Calculated properties

Ca2TiO4 (Pnma) by DFT (r2SCAN) → mean vibrational wavenumber of the Ca sublattice 224 cm⁻¹, mean vibrational wavenumber of the Ti sublattice 382 cm⁻¹, mean vibrational wavenumber of the O sublattice 411 cm⁻¹